Simulation summary

crystal & case & method & remark & one third of the trace of the static dielectric tensor at fixed strain & lowest principal clamped static permittivity ε^S & intermediate principal static dielectric constant at constant strain & largest eigenvalue of the static dielectric tensor at fixed strain \\
\hline
P42/nmc tetragonal ZrO$_2$ containing 37.5% tin on the metal sites & stress-free, Zr$_{20}$Sn$_{12}$O$_{64}$ SQS supercell, one configuration & r²SCAN+rVV10 & this method missed its lab check; functionals disagree widely & 50.9 & 15.9 & 55.6 & 81.3 \\